When CaTi3(BO3)4 [C2, No. 5] is calculated with r2SCAN+U, the electron effective mass at 16° from the normal to the ab plane is 42 mₑ and the electron mass parallel to the b-axis is 44 mₑ. When Sc2Ti4Sn3N3 [C2/c, No. 15] is calculated with r2SCAN meta-GGA, the worst-axis ρ_0λ is 42.1 ×10⁻¹⁶ Ω m². We ran r2SCAN+rVV10 on K2VSeS2 [P-1, No. 2] and found that its Bader volume averaged over K sites is 21.8 Å³, its Bader volume averaged over V sites is 10.6 Å³, its Bader volume averaged over Se sites is 42.3 Å³ and its Bader volume averaged over S sites is 35.5 Å³. We ran r2SCAN meta-GGA on TmS [Fm-3m, No. 225] and found that its interband ε_2 averaged over 800–2500 nm is 2.2. When ordered Sn0.8Ge0.2Se [I4, No. 79] is calculated with r2SCAN+rVV10, the in-plane (ab) hole effective mass is 0.22 mₑ and the hole mass parallel to the c-axis is 0.35 mₑ. We ran r2SCAN meta-GGA on NaCuSnS3 [P2_1/m, No. 11] and found that its Bader volume averaged over Na sites is 9.8 Å³, its Bader volume averaged over Cu sites is 13.3 Å³, its Bader volume averaged over Sn sites is 15.1 Å³ and its Bader volume averaged over S sites is 30.2 Å³. When Ca2ZrPt4Ge3 [P-4m2, No. 115] is calculated with r2SCAN meta-GGA, the reflection dip wavelength λ_dip is 690 nm and the reflectivity at the dip is 43 %. We ran r2SCAN+rVV10 on SiPF [P3m1] and found that its Bader volume averaged over Si sites is 6.8 Å³, its Bader volume averaged over P sites is 31.4 Å³ and its Bader volume averaged over F sites is 18.7 Å³. When Sr5Ga2As6 [Pbam, No. 55] is calculated with r2SCAN+rVV10, the splitting of the top two valence bands is 0.00 eV. We ran r2SCAN meta-GGA on Y2Bi2O7 [P2_1, No. 4] and found that its calculated E_g^dir is 0.23 eV and its calculated band gap with SOC is 0.25 eV. When Ba2Zn3InGe4 [P-4m2, No. 115] is calculated with r2SCAN meta-GGA, the d_NN(Zn–Ge) is 2.58 Å, the d_NN(In–Ge) is 2.76 Å and the d_NN(Ba–Ge) is 3.46 Å. We ran r2SCAN meta-GGA on Y2AuC [P6_3/mmc, No. 194] and found that its formation energy per atom is -0.63 eV atom⁻¹. We ran r2SCAN meta-GGA on Ba2MgAu6Si [R-3m, No. 166] and found that its shear modulus is 20.3 GPa, its Young modulus is 55.3 GPa, its Poisson ratio is 0.36, its crystallographic density D_x is 10.2 g/cm3, its modulus of hydrostatic compression is 66.5 GPa and its elastic anisotropy (universal index) is 0.72. We ran r2SCAN+rVV10 on Sr5PbTe6 [C2/m] and found that its m_e* (DOS) is 0.94 mₑ, its effective density of states at the conduction band edge at 300 K is 2.3e+19 cm⁻³, its splitting between the lowest and second-lowest conduction bands is 0.40 eV, its hole effective mass is 1.1 mₑ, its valence band DOS mass is 1.7 mₑ and its valence-band effective DOS at 300 K is 5.7e+19 cm⁻³. We ran r2SCAN meta-GGA on MgAgGa4 [P2/m, No. 10] and found that its L* value is 92, its a* coordinate in CIELAB color space is 0.00, its b* is -1 and its C* is 1. When Sr2Ag2TeSeF2 [P4mm] is calculated with r2SCAN meta-GGA, the in-plane (ab) hole effective mass is 0.49 mₑ. We ran r2SCAN meta-GGA on LaRuZn3 [P2_1/m, No. 11] and found that its electric field gradient V_zz at La is 14.7 ×10²¹ V/m², its La-site field-gradient asymmetry parameter is 0.22, its magnitude of the La quadrupole coupling constant is 73.4 MHz, its highest pure quadrupole resonance frequency of lanthanum is 15.6 MHz, its electric field gradient V_zz at Ru is 9.98 ×10²¹ V/m² and its Ru-site field-gradient asymmetry parameter is 0.51. When ZrRhCu4 [F-43m, No. 216] is calculated with r2SCAN meta-GGA, the Zr 4d PDOS per atom integrated over occupied states is 3.2, the mean energy of the filled zirconium 4d states measured from the Fermi level is -2.45 eV, the Rh 4d PDOS per atom integrated over occupied states is 8.5, the mean energy of the filled rhodium 4d states measured from the Fermi level is -2.00 eV, the Cu 3d PDOS per atom integrated over occupied states is 9.7 and the mean energy of the filled copper 3d states measured from the Fermi level is -3.21 eV. We ran r2SCAN shifted to the HSE06 gap on RbAsP2O8 [P-3, No. 147] and found that its static refractive index n(0) is 1.63, its high-frequency relative permittivity is 2.66, its index of refraction n for 589 nm light is 1.65, its optical anisotropy Δn in the long-wavelength limit is 0.042, its birefringence at a wavelength of 589 nm is 0.047 and its Abbe number is 57. When Sc4Mg [I4/m] is calculated with r2SCAN meta-GGA, the absorption cross section per unit volume of a small sphere in water from 400 to 700 nm is 25 μm²/μm³ and the absorption cross section per unit volume of a small sphere in water from 700 to 1350 nm is 6.8 μm²/μm³. We ran r2SCAN meta-GGA on Cu2FeGeS4 [Pmn2_1, No. 31] and found that its distance to the convex hull is 9 meV atom⁻¹, its cohesive energy is 3.98 eV atom⁻¹ and its crystallographic density D_x is 4.31 g/cm3. Measurements on Cu2FeGeS4 (tetragonal, I-42m) find a density of 4.26 g/cm³ (X-ray density). We ran r2SCAN+rVV10 on CrTiV2O10 [P-4m2] and found that its bulk/shear modulus ratio is 1.79, its longitudinal sound velocity v_L is 5.70 km s⁻¹, its sound velocity v_T (shear mode) is 3.23 km s⁻¹, its mean sound speed is 3.59 km s⁻¹, its Debye temperature is 459 K and its minimum lattice contribution to the thermal conductivity is 1.2 W/(m K). When VNiGa2 [P4/mmm, No. 123] is calculated with r2SCAN meta-GGA, the R at λ = 450 nm is 50 %, the R at λ = 550 nm is 51 %, the R at λ = 633 nm is 49 % and the R at λ = 650 nm is 49 %. We ran r2SCAN meta-GGA on CsAgPbF6 [P312, No. 149] and found that its m_e* (DOS) is 1.1 mₑ, its effective density of states at the conduction band edge at 300 K is 2.8e+19 cm⁻³, its splitting between the lowest and second-lowest conduction bands is 3.49 eV, its valence band DOS mass is 45 mₑ, its valence-band effective DOS at 300 K is 7.5e+21 cm⁻³ and its splitting of the top two valence bands is 0.00 eV.